formula  symmetry  theory  result
TiVO4  I41md  MS0  density of states within about 0.4 eV of the Fermi level 0.261 states/eV per atom; spin polarisation near the Fermi level 100 %; largest spin moment on one atom 1.047 μB
Sc3In3Sb2Se4  P-1  r²SCAN  density of states within about 0.4 eV of the Fermi level 0.142 states/eV per atom